First-principles data

We ran PBEsol on rescaled r2SCAN geometries on H trapped at a vacancy of Mo in MoP (P-6m2) (H next to 2 Mo) (remark: not checked against measurements) and found that its interstitial H–vacancy binding energy without zero-point correction (positive = attractive) is 0.50 eV and its Eb(H–vacancy) for interstitial H (positive = bound, incl. r²SCAN ZPE) is 0.52 eV.
We ran r2SCAN+rVV10 on rescaled r2SCAN geometries on the V_Al–H complex in trigonal Ni₂Al₃ intermetallic (P-3m1) (energetically preferred Al site, 1 Ni in the coordination shell of H) (remark: not checked against measurements; includes the vacancy's move to another kind of site) and found that its interstitial H–vacancy binding energy without zero-point correction (positive = attractive) is 0.81 eV and its Eb(H–vacancy) for interstitial H (positive = bound, incl. r²SCAN ZPE) is 0.85 eV.
When the V_Si–H complex in cubic ruthenium monosilicide (RuSi) (Pm-3m) (H with 2 Ru and 2 Si neighbors) is calculated with PBEsol on rescaled r2SCAN geometries (remark: not checked against measurements), the interstitial H–vacancy binding energy without zero-point correction (positive = attractive) is 1.26 eV and the Eb(H–vacancy) for interstitial H (positive = bound, incl. r²SCAN ZPE) is 1.32 eV.
We ran RPBE on rescaled r2SCAN geometries on the V_N–H complex in tetragonal Ti₂CN (I4₁/amd) (H coordinated by 6 Ti) (remark: not checked against measurements) and found that its interstitial H–vacancy binding energy without zero-point correction (positive = attractive) is 2.01 eV and its Eb(H–vacancy) for interstitial H (positive = bound, incl. r²SCAN ZPE) is 2.17 eV.
When H trapped at a vacancy of Ni in Ni2Si (Pnma) (the lowest of the inequivalent Ni sites, H next to 2 Ni and 1 Si) is calculated with RPBE on rescaled r2SCAN geometries (remark: not checked against measurements; includes the vacancy's move to another kind of site), the interstitial H–vacancy binding energy without zero-point correction (positive = attractive) is 0.34 eV and the Eb(H–vacancy) for interstitial H (positive = bound, incl. r²SCAN ZPE) is 0.31 eV.
When the V_Al–H complex in hexagonal titanium aluminum carbide Ti₂AlC (P6₃/mmc) (H coordinated by 3 Ti) is calculated with r2SCAN+rVV10 on rescaled r2SCAN geometries (remark: not checked against measurements), the interstitial H–vacancy binding energy without zero-point correction (positive = attractive) is 0.74 eV and the Eb(H–vacancy) for interstitial H (positive = bound, incl. r²SCAN ZPE) is 0.78 eV.
When H trapped at a vacancy of N in ZrN (Fm-3m) (H next to 6 Zr) is calculated with DFT (r2SCAN) (remark: not checked against measurements), the interstitial H–vacancy binding energy without zero-point correction (positive = attractive) is 1.88 eV and the vacancy trapping energy of interstitial hydrogen with zero-point correction (positive when trapping is favorable) is 1.99 eV.
When the V_C–H complex in cubic hafnium monocarbide (HfC) (Fm-3m) (H coordinated by 6 Hf) is calculated with r2SCAN+rVV10 on rescaled r2SCAN geometries (remark: not checked against measurements), the interstitial H–vacancy binding energy without zero-point correction (positive = attractive) is 1.75 eV and the Eb(H–vacancy) for interstitial H (positive = bound, incl. r²SCAN ZPE) is 1.92 eV.
When the V_Al–H complex in cubic nickel monoaluminide (NiAl) (Pm-3m) (H coordinated by 2 Ni and 2 Al, one Ni atom displaced from its own site onto the Al sublattice) is calculated with r2SCAN+rVV10 on rescaled r2SCAN geometries (remark: not checked against measurements; the lone vacancy reconstructs, with one Ni atom moved from its own site to a site of Al), the interstitial H–vacancy binding energy without zero-point correction (positive = attractive) is 0.71 eV and the Eb(H–vacancy) for interstitial H (positive = bound, incl. r²SCAN ZPE) is 0.70 eV.
We ran RPBE on rescaled r2SCAN geometries on the V_N–H complex in tetragonal titanium aluminum nitride TiAlN₂ (I4₁/amd) (H with 3 Ti and 3 Al neighbors) (remark: not checked against measurements) and found that its interstitial H–vacancy binding energy without zero-point correction (positive = attractive) is 2.35 eV and its Eb(H–vacancy) for interstitial H (positive = bound, incl. r²SCAN ZPE) is 2.48 eV.
When the V_C–H complex in hexagonal tungsten monocarbide (WC) (P-6m2) (H with 6 W and 8 C neighbors) is calculated with r2SCAN+rVV10 on rescaled r2SCAN geometries (remark: not checked against measurements), the interstitial H–vacancy binding energy without zero-point correction (positive = attractive) is 0.27 eV and the Eb(H–vacancy) for interstitial H (positive = bound, incl. r²SCAN ZPE) is 0.44 eV.
When H trapped at a vacancy of Ru in RuO2 (P42/mnm) (H next to 1 O) is calculated with PBEsol on rescaled r2SCAN geometries (remark: not checked against measurements; run without spin, though r2SCAN would give the crystal moments), the interstitial H–vacancy binding energy without zero-point correction (positive = attractive) is 1.24 eV.
We ran DFT (r2SCAN) on the V_Si–H complex in orthorhombic zirconium disilicide (ZrSi₂) (Cmcm) (lowest-energy Si site, H coordinated by 2 Zr and 2 Si) (remark: not checked against measurements) and found that its interstitial H–vacancy binding energy without zero-point correction (positive = attractive) is 0.96 eV and its vacancy trapping energy of interstitial hydrogen with zero-point correction (positive when trapping is favorable) is 1.00 eV.
We ran PBEsol on rescaled r2SCAN geometries on H trapped at a vacancy of Mo in MoN (Pnma) (H next to 1 N) (remark: not checked against measurements) and found that its interstitial H–vacancy binding energy without zero-point correction (positive = attractive) is 1.50 eV and its Eb(H–vacancy) for interstitial H (positive = bound, incl. r²SCAN ZPE) is 1.45 eV.
We ran DFT (r2SCAN) on the V_C–H complex in hexagonal molybdenum monocarbide (MoC) (P-6m2) (H with 6 Mo and 8 C neighbors) (remark: not checked against measurements) and found that its interstitial H–vacancy binding energy without zero-point correction (positive = attractive) is 0.58 eV and its vacancy trapping energy of interstitial hydrogen with zero-point correction (positive when trapping is favorable) is 0.72 eV.
We ran DFT (r2SCAN) on the V_Ni–H complex in cubic trinickel aluminide (Ni₃Al) (Pm-3m) (H coordinated by 5 Ni) (remark: not checked against measurements; run without spin, though r2SCAN would give the crystal moments) and found that its interstitial H–vacancy binding energy without zero-point correction (positive = attractive) is 0.28 eV and its vacancy trapping energy of interstitial hydrogen with zero-point correction (positive when trapping is favorable) is 0.28 eV.
When H trapped at a vacancy of C in ZrC (Fm-3m) (H next to 6 Zr) is calculated with PBEsol on rescaled r2SCAN geometries (remark: not checked against measurements), the interstitial H–vacancy binding energy without zero-point correction (positive = attractive) is 1.63 eV and the Eb(H–vacancy) for interstitial H (positive = bound, incl. r²SCAN ZPE) is 1.80 eV.
When the V_N–H complex in tetragonal dititanium nitride (Ti₂N) (P4₂/mnm) (H coordinated by 6 Ti) is calculated with DFT (r2SCAN) (remark: not checked against measurements), the interstitial H–vacancy binding energy without zero-point correction (positive = attractive) is 0.38 eV and the vacancy trapping energy of interstitial hydrogen with zero-point correction (positive when trapping is favorable) is 0.41 eV.
We ran DFT (r2SCAN) on H trapped at a vacancy of Ta in Ta2C (P-3m1) (H next to 3 Ta) (remark: not checked against measurements) and found that its interstitial H–vacancy binding energy without zero-point correction (positive = attractive) is 0.88 eV and its vacancy trapping energy of interstitial hydrogen with zero-point correction (positive when trapping is favorable) is 0.93 eV.
When the V_B–H complex in hexagonal titanium diboride (TiB₂) (P6/mmm) (H coordinated by 1 B) is calculated with DFT (r2SCAN) (remark: not checked against measurements), the interstitial H–vacancy binding energy without zero-point correction (positive = attractive) is 1.74 eV and the vacancy trapping energy of interstitial hydrogen with zero-point correction (positive when trapping is favorable) is 1.79 eV.
When the V_Al–H complex in cubic OsAl intermetallic (Pm-3m) (H coordinated by 1 Os and 3 Al, one Os atom displaced from its own site onto the Al sublattice) is calculated with r2SCAN+rVV10 on rescaled r2SCAN geometries (remark: not checked against measurements; the lone vacancy reconstructs, with one Os atom moved from its own site to a site of Al), the interstitial H–vacancy binding energy without zero-point correction (positive = attractive) is 0.89 eV and the Eb(H–vacancy) for interstitial H (positive = bound, incl. r²SCAN ZPE) is 0.94 eV.
We ran r2SCAN+rVV10 on rescaled r2SCAN geometries on the V_Si–H complex in orthorhombic rhodium monosilicide (RhSi) (Pnma) (H coordinated by 3 Rh) (remark: not checked against measurements) and found that its interstitial H–vacancy binding energy without zero-point correction (positive = attractive) is 1.19 eV and its Eb(H–vacancy) for interstitial H (positive = bound, incl. r²SCAN ZPE) is 1.19 eV.
When H trapped at a vacancy of Al in Ti2AlN (P63/mmc) (H next to 3 Ti) is calculated with DFT (r2SCAN) (remark: not checked against measurements), the interstitial H–vacancy binding energy without zero-point correction (positive = attractive) is 1.21 eV and the vacancy trapping energy of interstitial hydrogen with zero-point correction (positive when trapping is favorable) is 1.20 eV.
We ran r2SCAN+rVV10 on rescaled r2SCAN geometries on the V_Al–H complex in tetragonal copper dialuminide (CuAl₂) (I4/mcm) (H coordinated by 2 Al) (remark: not checked against measurements) and found that its interstitial H–vacancy binding energy without zero-point correction (positive = attractive) is 0.29 eV and its Eb(H–vacancy) for interstitial H (positive = bound, incl. r²SCAN ZPE) is 0.29 eV.